DFT results

At the HSE06 on r²SCAN geometries level, an O atom (bonded to 2 In, 1 Ga and 1 Zn; 3.96 Å from the defect) at interstitial H (charge +1; as a hydroxyl; nearest metals Zn at 2.4 Å, In at 2.5 Å, In at 2.7 Å, In at 2.7 Å and Zn at 3.6 Å) in InGaZnO4 in a low-density amorphous state at 5.24 g/cm³ (remark: such values missed their lab check; a learned potential made the glass) shows a C_Q(¹⁷O) of 2.48 MHz.